A (110)-oriented surface of In2SnBr2I2 (C2/m) (12.4 Å slab) was studied in r2SCAN, where its theoretical minimum direct energy gap equals 2.038 eV. A (111)-oriented surface of Rb2NbCl6 (Fm-3m) (23.0 Å slab) was studied in WC, where its D(E) averaged from about 0.2 eV below to about 0.2 eV above EF equals 1.174 states/eV per atom.